Formula & Space group & Case & Theory & Remark & Result \\
\hline
sodium–technetium neutral-atom pair in isolation & - & lowest-energy state found, with respect to the isolated atoms & scalar-relativistic PBE0 & not checked against measurements & interaction energy (1.8 Å apart) 3.376 eV; interaction energy (2 Å apart) 1.256 eV; interaction energy (2.2 Å apart) 0.114 eV; interaction energy (2.4 Å apart) -0.498 eV \\
gaseous InMe2Et & - & name: ethyldimethylindium & B2GP-PLYP-D3(BJ)//ωB97X-D3(BJ) & not checked against measurements & vertical ionization energy 8.55 eV; adiabatic ionization energy 7.52 eV; adiabatic electron affinity 0.23 eV; anion vertical detachment energy 0.95 eV \\
(110) face of bare molybdenum & - & ordered monolayer of the thiol C10H5F17S (R-SH → RS* + ½ H2, R = 1H,1H,2H,2H-perfluorodecyl), surface density 3.58 molecules per nm², 1 in each cell & rev-vdW-DF2 & this kind of calculation missed its lab check; such tilts were far too large & tilt of the tails from the surface normal 27 degrees \\
atomic phosphorus incorporated interstitially just below the (110)-oriented Rh surface & - & 1.6 × 10¹⁴ P atoms/cm², most stable position in the 2.15–4.3 Å depth range & BEEF-vdW on rescaled rev-vdW-DF2 geometries & the same calculation in rev-vdW-DF2 missed its lab check on pure metals; metastable, as a structure with a displaced host atom lies lower & absorption energy (P taken from gaseous PH3 minus 3/2 H2, negative if exothermic) 0.59 eV; energy relative to P on the surface 3.02 eV \\
α-cristobalite SiO2(101) with 4.9 single silanols per nm² & - & recoil ejection of Si(OH) from the surface, single 25.19 eV recoil event, entire Si(OH) fragment knocked perpendicularly away from the surface, initially held by 3 Si–O bonds with its Si atom 1.59 Å lower than the highest atom, lateral cell area 1.63 nm², 0 K & r²SCAN molecular dynamics & - & kinetic energy of the Si(OH) along the normal (at 5.23 fs) 22.18 eV; kinetic energy of the Si(OH) along the normal (at 10.66 fs) 16.55 eV; kinetic energy of the Si(OH) along the normal (at 17.54 fs) 10.91 eV; kinetic energy of the Si(OH) along the normal (at 25.41 fs) 7.57 eV; kinetic energy of the Si(OH) along the normal (at 34.8 fs) 5.54 eV; kinetic energy of the Si(OH) along the normal (at 45.87 fs) 4.28 eV \\
bare ruthenium(0001) & - & reaction RuO4 → RuO3* + O*, lateral cell area: 1.01 nm² & optB88-vdW//r²SCAN+rVV10 & not checked against measurements; its electronic state is in doubt; other bonds change too; the path was followed in a higher electronic state & reaction energy (from the separated reactants to the adsorbed products, with the surface annealed) -4.86 eV \\
reduced-density amorphous InGaZnO$_4$ (ρ = 5.53 g cm⁻³) & - & H atom (neighbours In at 1.93 Å (which has 5 O), In at 2.04 Å (5 O); nearest O at 2.60 and 2.78 Å) at interstitial H (charge -1; as H on metal; nearest metals In at 1.9 Å, In at 2.0 Å, In at 3.6 Å, In at 3.7 Å and In at 3.7 Å) & HSE06 on r²SCAN geometries & such values missed their lab check, which had only other elements; a learned potential made the glass; usually not the lowest form at this charge; the sign means little, as η is near 1 & quadrupole coupling C_Q of ²H -0.030 MHz; field-gradient asymmetry η 0.99 \\
Ge & - & Li$_\text{Ge}$ center, 1×10²⁰ cm⁻³ defects in the -3 charge state, Li displaced on relaxation into an interstitial–vacancy-like pair, without phonon–carrier scattering & PBEsol (partly with r²SCAN force constants) + T-matrix and Boltzmann transport & the same calculation in r2SCAN missed its lab check on dopants that give free carriers; rough, as its electronic state depends on the k-points; the host's gap nearly or wholly closes in this functional; rough, as a distortion around the defect is nearly unstable; the force constants are rough; sensitive to a small gap between the defect's levels & lattice thermal conductivity at 200 K 23.3 W/(m K); lattice thermal conductivity at 400 K 14.9 W/(m K); lattice thermal conductivity at 600 K 11.1 W/(m K) \\
polar orthorhombic (Pca21) HfO2 with Y on 12.5% of the cation sites and compensating vacancies on 3.12% of the O sites & - & (001) film at 0% biaxial strain, one quasi-random Hf28Y4O62 cell & r²SCAN & not checked against measurements & lattice constant a 5.261 Å; lattice constant b 5.069 Å; lattice constant c 5.123 Å \\
AlN (aluminum nitride) & - & H$_\text{i}$-V$_\text{N}$ complex, charge +1, spin 1/2, about C1 symmetry, nucleus: Al with 1 H at 1.76 Å and 3 N at 1.84 to 1.88 Å, 3.37 Å from the atom with the most spin & DD-PBE0 on HSE06 geometries & this charge is never the stable one; the isotropic part lacks core polarization & isotropic ²⁷Al hyperfine coupling a 21.1 MHz; axial ²⁷Al hyperfine coupling b (A∥ = a + 2b) 2.51 MHz \\
gaseous tris(dimethylamino)(methyl)silane (SiMe(NMe2)3) & - & C atom (bonded to 3 H and Si), isolated molecular species & HSE06 ΔSCF on r²SCAN+rVV10 geometries & - & core-level C 1s binding energy (from the vacuum level, calibrated to one measured line) 289.52 eV; core-level C 1s binding-energy shift (relative to C bonded to 4 H in gaseous CH4) -1.32 eV \\
gas-phase dissociative ionization e⁻ + SiF(OMe)2 → Si(OMe)2 + F⁺ + 2 e⁻ & - & - & ωB97M-V//ωB97X-D3(BJ) & not checked against measurements & thermochemical threshold energy at 0 K 21.78 eV \\
CHCHCH adsorbed on θ-CuAl$_2$(001) with Al termination & - & - & rev-vdW-DF2 & - & shortest bond from adsorbate C to surface Al 2.04 Å; C-H bond length within the adsorbate 1.10 Å; C-C bond length within the adsorbate 1.42 Å \\
oxygen vacancy located in the (100) 180° domain wall of tetragonal PbTiO$_3$ & - & SrTiO$_3$-clamped a and b axes, net charge +2 on the defect, crystal coordinates (0.5, 0, 0.5) in the non-polar parent cell, defect density on the wall 1 per 65 Å², wall moving as a whole flat front & PBEsol on r²SCAN+rVV10 geometries & not checked against measurements & barrier for the same area of wall without the defect 0.317 eV \\
the aqueous cleavage of the Si-H bond of Si(GeH3)2F-H (a cluster model of SiGe) by OH⁻ & - & 3 further explicit waters, etchant at 1 mol/L, associative path & PBE0-D3(BJ)/SMD//B3LYP-D4 & this method missed its lab check; the change with temperature is unreliable & log10 of the Eyring rate per bond in s⁻¹ (80 °C, 1 mol/L of etchant) 5.2 \\
Σ67 (337)[1-10] symmetric tilt grain boundary in rock-salt TaC & - & - & GGA-PBEsol & not checked against measurements & grain boundary energy 2.451 J/m² \\
monoclinic HfO2 & P21/c & Al on Hf's site next to interstitial H, charge +1, spin 1/2, about C1 symmetry, nucleus: Hf with 7 O at 2.02 to 2.25 Å, 2.2 Å from the atom with the most spin & r²SCAN on HSE06 geometries & a lower, rearranged state exists; the isotropic part lacks core polarization & isotropic ¹⁷⁷Hf hyperfine coupling a -13.0 MHz; axial ¹⁷⁷Hf hyperfine coupling b (A∥ = a + 2b) 0.70 MHz \\
β-Ga2O3 & C2/m & interstitial N, net spin 2 μB at charge +1 and 1 μB at charge 0, in a metastable form at charge +1 & HISS & this method missed its lab check & transition level above valence band (+1/0) 2.69 eV; transition level below conduction band (+1/0) 2.70 eV \\
gas-phase reaction Si(NHiPr)(NMe2)3 → SiH(NMe2)3 + HN=CMe2 & - & - & r²SCAN-D4//PBE0-D3(BJ) & not checked against measurements & activation enthalpy at 298 K (one step) 283.5 kJ/mol \\
gas-phase ion-pair process e⁻ + Sn(NH$_2$)$_3$ → Sn(NH$_2$)$_2$⁺ + NH$_2$⁻ + e⁻ & - & - & ωB97M-V//ωB97X-D3(BJ) & not checked against measurements & thermochemical threshold energy at 0 K 9.04 eV \\
W(110) (bare) against a-Si$_3$N$_4$ terminated by NH$_2$ at 4.3 per nm² and NH at 4.3 per nm² & - & initial uptake of HfCl4 after the inhibitor 1-hexene (100 Pa; a layer with a one-molecule gap in each cell wherever it stays), p$_{precursor}$ = 10 Pa & transition-state theory on optB88-vdW//r²SCAN+rVV10 (no better than guessing on published processes) & r2SCAN+rVV10 missed its lab check on sticking probabilities; first steps on ideal surfaces, not a film's selectivity; one patch of a glass that a learned potential made; the limits are for a further step that takes 1 s or no time; the slab has a lower form; this approach missed its lab check on selectivity; uptake on Si3N4 may be too high; uptake on W(110) is rough & lower limit of log10 of the uptake rate on W(110) over that on Si3N4 (150 °C) -2.0; lower limit of log10 of the uptake rate on W(110) over that on Si3N4 (250 °C) -5.1; lower limit of log10 of the uptake rate on W(110) over that on Si3N4 (350 °C) -7.1; upper limit of log10 of the uptake rate on W(110) over that on Si3N4 (150 °C) -0.2; upper limit of log10 of the uptake rate on W(110) over that on Si3N4 (250 °C) -0.7; upper limit of log10 of the uptake rate on W(110) over that on Si3N4 (350 °C) -1.2 \\
SiCl$_2$* dissociation into SiCl* and Cl* on Si-terminated C54 TiSi$_2$(111) with 17.6 Si adatoms per nm² & - & simulation cell of 1.36 nm² in the surface plane & harmonic transition-state theory on optB88-vdW//rev-vdW-DF2 & the same calculation in rev-vdW-DF2 missed its lab check on clean surfaces' barriers; the surface itself rearranges; the layer rearranges into a lower form than its reference; an adsorbed state may be short-lived; the layer has a lower arrangement that the search missed; the search may have missed a lower arrangement of the layer & log10 of the backward rate constant in s⁻¹ (300 °C, per site at unit coverages) 4.7 \\
SiGe:Al (F-43m, N_Al = 8.7×10²⁰ cm⁻³, 3.7% of Ge sites) & - & ordered alloy, periodically repeated neutral dopants, lattice constants fixed at the undoped r2SCAN values, no SOC & r²SCAN & the same calculation in HSE06 missed its lab check & optical effective mass of the holes 0.332 m_e; unscreened plasma energy 1.90 eV \\
AlH(CH$_3$)$_2$F* → AlH(CH$_3$)F* + CH$_3$* on Al-terminated Al$_3$Ti(110) & - & - & harmonic transition-state theory on r²SCAN+rVV10//rev-vdW-DF2 & the same calculation in rev-vdW-DF2 missed its lab check on barriers & log10 of the forward rate constant in s⁻¹ (200 °C) 9.9; log10 of the forward rate constant in s⁻¹ (300 °C) 10.1; log10 of the forward rate constant in s⁻¹ (400 °C) 10.2; log10 of the backward rate constant in s⁻¹ (300 °C, per site at unit coverages) 9.3 \\